Simulation summary

RPBE at r²SCAN's lattice run on GaN, Ca(Ga)–Fᵢ complex, charge -1, C1 symmetry finished: shortest F–Ga bond length at the defect = 2.080 Å
r²SCAN run on amorphous multicomponent oxide with In, Ga and Zn cations in a mole ratio of 3:1:2, O atom (bonded to 3 In and 1 Zn; 3.47 Å from the defect) at interstitial H (charge -1; as a hydroxyl; nearest metals Zn at 2.6 Å, In at 2.8 Å, Ga at 2.8 Å, In at 2.8 Å and Zn at 2.9 Å) (remark: such values missed their lab check; a learned potential made the glass; it may ionize in a larger cell; metals trap two of the electrons, and in HSE06 such forms are almost never as stable as charge +1) finished: ¹⁷O quadrupole coupling constant (C_Q) = 3.99 MHz, EFG asymmetry parameter η = 0.14
DD-PBE0 on r²SCAN geometries run on an extra Ir atom in amorphous GeO2, charge +1, Fermi level at mid-gap, mean over cells' lowest sites (remark: not checked against measurements; a learned potential made the glass) finished: solution energy relative to a free Ir atom = -3.87 eV
r²SCAN+rVV10 run on Ni5/Pt(111), unreacted with the surface (remark: this method missed its lab check) finished: relative energy of the upright or heaped isomer with respect to the flat-lying isomer = 0.98 eV
rev-vdW-DF2 run on atomic O on the Al-terminated γ-TiAl(110) surface, indices of the four-atom cell, the most weakly bound atom of an adsorbed layer of 10.2 O atoms/nm² (7 per cell), with the others left on the surface, most stable site finished: lowest of the three vibrational frequencies of O (host atoms fixed) = 349 1/cm, ν_mid(O) (middle of 3 modes, fixed host) = 350 1/cm, wavenumber ν̃ of the highest of three localised oxygen vibrations in a static lattice = 497 1/cm
r²SCAN run on α-Al₂O₃ in R3̄c, C(O)–Cuᵢ complex, charge -1, atom: Cu with 1 C at 1.89 Å, 5 O at 2.02 to 2.32 Å and 2 Al at 2.16 to 2.21 Å, part of the defect finished: net Bader charge on Cu in the ground state = 0.34 e
ωB97X-D3(BJ) run on gaseous NbCl5(NHMe2)⁻, doublet, anion of: pentachloro(dimethylamine)niobium finished: length of the shortest bond between central Nb and ligand Cl = 2.341 Å, center-to-ligand d_max(Nb–Cl) = 2.427 Å, r(Nb-N) = 2.371 Å, minimum bond angle θ(Cl–Nb–Cl) = 88 deg, maximum bond angle θ(Cl-Nb-Cl) = 174 deg, θ_min(Cl–Nb–N) = 78 deg
r²SCAN+rVV10 run on bilayer of MoSSe (Se-Mo-S from the bottom) on MoSSe (S-Mo-Se from the bottom) with its upper layer shifted 5/12 of the cell's long diagonal from AbA AbA stacking, at -2% biaxial strain, sites lettered from the bottom, anions in capitals, AbA BcB is at 1/3 (remark: not checked against measurements) finished: energy difference ΔE with respect to the AbA BcB stacking order = 6.76 meV per unit cell, vdW gap d_vdW (atomic plane to atomic plane) = 3.399 Å, change in electrostatic potential from the bottom vacuum to the top vacuum = -18.4 mV
RPBE//rev-vdW-DF2 run on SiBrI₃* dissociation to SiI₃* + Br* over the hexagonal MoSi₂(101̄1) surface with Si termination (remark: the reactant is unbound in this method, so this means little) finished: reaction barrier measured from the adsorbed reactant = 0.81 eV
r²SCAN run on an As vacancy with added F near the interface of pseudomorphic In0.5Ga0.5As on InP(001), 0.8 Å into the In0.5Ga0.5As from interface 1 (remark: one site in one model; its depth differs with its charge; not checked against measurements) finished: ΔE(passivation) with F₂ molecules as the source or sink of atoms, for ε_F at midgap in In₀.₅Ga₀.₅As (negative values exothermic) = -4.19 eV, reaction energy of passivation by HF with 1/2 H₂ released (negative if exothermic), E_F at mid-gap of In₀.₅Ga₀.₅As = -1.37 eV
PBEsol run on Al₂Cu in I4/mcm, C16 structure, in tension along [110], other stresses relaxed (remark: not checked against measurements; the functionals may not fail in the same way; in r2SCAN an instability sets in before the peak) finished: engineering tensile strain at peak stress = 15 %
r²SCAN+rVV10 run on alpha-AlF₃ (011̄2) slab with one surplus AlF₃ formula unit on the surface, ligand transfer F* + Ga(NMe2)3 → NMe2* + GaF(NMe2)2, which hands NMe2 to the added Al atom (originally bonded to 5 F), 1.92 nm² cell (remark: not checked against measurements) finished: E_ads before reaction (negative = bound) = -2.31 eV, ΔE_rxn (separated reactants → adsorbed products, before desorption) = -2.28 eV, reaction energy from the separated reactants to the separated products, in the surface's lowest form found = -0.37 eV
PBEsol ΔSCF on HSE06 geometries run on model 2 of an amorphous SiO₂ film on amorphous InGaZnO₄, O atom (bonded to 2 Si at 1.61 to 1.65 Å with an angle of 142°; 2.7 Å from the defect's centre; 1.0 Å into the amorphous SiO2 from the interface) at an O vacancy with added N (charge 0; spin moment 1 μB; 1.8 Å into the amorphous SiO2 from the interface) in a stack (remark: atoms' shifts narrowly missed their lab check; one small model of the interface) finished: O 1s ΔBE, initial-state part (with defect minus without, same atom) = 0.08 eV, final-state (screening) contribution to the O 1s binding energy shift relative to the same atom in the defect-free structure = -0.10 eV
rev-vdW-DF2 run on bare W(110), band of the C-H stretch of CH bonded to two C and two W (mixed with the C-H stretch of CH bonded to two C and W; 2 modes per cell) at the reacting site after the step RuCp2 → Ru(C5H5)* + C5H5*, 1.1 nm² cell (remark: such values missed their lab check in r2SCAN+rVV10; the product may have lower forms) finished: mean harmonic wavenumber weighted by IR intensity = 3081 1/cm
r²SCAN-D4/SMD//B3LYP-D4 run on aqueous-phase reaction of HF, with H₃O⁺, on SiF₃-H that breaks its Si-H bond, 3 further explicit waters, etchant at 1 mol/L, its parts already together, an alternative to the lowest path found, associative path (remark: this method missed its lab check) finished: Gibbs energy of activation at 25 °C taken as the largest increase from the reactants or any preceding minimum = 60.1 kJ/mol
PBEsol run on β-Si₃N₄(0001) covered with NH₂ (6.0 nm⁻²) and NH (6.0 nm⁻²), band of the wag of NH2 bonded to Hf and Si (mixed with the twist of NH2 bonded to Hf and Si; the highest in wavenumber of 3 such; one mode per cell) at the reacting site after the step N-H* + HfCl4 → N-HfCl3* + HCl, 1.5 nm² cell (remark: not checked against measurements; the product may have lower forms) finished: out-of-plane IR intensity per cell = 50 km/mol